Simulation summary

When HfNb5C4 (space group C2/m) is calculated with r²SCAN with the coupling to phonons, the r2SCAN Sommerfeld coefficient is 11.35 mJ/(mol K²). When HfTi2N2 (space group Immm) is calculated with r²SCAN with the coupling to phonons, the r2SCAN Sommerfeld coefficient is 6.39 mJ/(mol K²). When ZrTi3N4 (space group Cmmm) is calculated with r²SCAN with the coupling to phonons, the r2SCAN Sommerfeld coefficient is 14.02 mJ/(mol K²). When La2NiZn (space group P21/m) is calculated with r²SCAN with the coupling to phonons, the r2SCAN Sommerfeld coefficient is 10.89 mJ/(mol K²). We ran r²SCAN with the coupling to phonons on HfWSi (space group Pnma) and found that its r2SCAN Sommerfeld coefficient is 3.43 mJ/(mol K²). We ran r²SCAN with the coupling to phonons on Sc5Ge3 (space group P63/mcm) and found that its r2SCAN Sommerfeld coefficient is 13.24 mJ/(mol K²). When YPd3S4 (space group Pm-3n) is calculated with r²SCAN with the coupling to phonons, the r2SCAN Sommerfeld coefficient is 17.75 mJ/(mol K²). We ran r²SCAN with the coupling to phonons on HoHfB4 (space group P6/mmm) and found that its r2SCAN Sommerfeld coefficient is 3.69 mJ/(mol K²). When AuCu3-type YSn3 (space group Pm-3m) is calculated with r²SCAN with the coupling to phonons, the r2SCAN Sommerfeld coefficient is 11.99 mJ/(mol K²). We ran r²SCAN with the coupling to phonons on CaZn2 (space group Imma) and found that its r2SCAN Sommerfeld coefficient is 4.35 mJ/(mol K²). When Hf4GaC3 (space group P63/mmc) is calculated with r²SCAN with the coupling to phonons, the r2SCAN Sommerfeld coefficient is 3.66 mJ/(mol K²). We ran r²SCAN with the coupling to phonons on LuPtSn (space group P-62m) and found that its r2SCAN Sommerfeld coefficient is 2.55 mJ/(mol K²). We ran r²SCAN with the coupling to phonons on BaZnSn3 (space group I4mm) and found that its r2SCAN Sommerfeld coefficient is 6.20 mJ/(mol K²). When Nb3MoSe8 (space group Pm) is calculated with r²SCAN with the coupling to phonons, the r2SCAN Sommerfeld coefficient is 48.78 mJ/(mol K²). We ran r²SCAN with the coupling to phonons on Y2RhSi (space group Amm2) and found that its r2SCAN Sommerfeld coefficient is 7.80 mJ/(mol K²). We ran r²SCAN with the coupling to phonons on ThCu2In (space group Fm-3m) and found that its r2SCAN Sommerfeld coefficient is 6.13 mJ/(mol K²).